r²SCAN gives Ca2 Ga4 Na1 (space group Immm) (-1.5% biaxial strain in the (100) plane) a longest distance from Ca to its first shell of neighbours of 4.083 Å and a strain normal to the (100) plane of 3.648 %.

HSE06 predicts that Ca4 O5 S3 Sn2 (space group Pm) (-1% biaxial strain in the (001) plane) has a longest distance from Ca to its first shell of neighbours of 2.752 Å and a strain normal to the (001) plane of 0.788 %.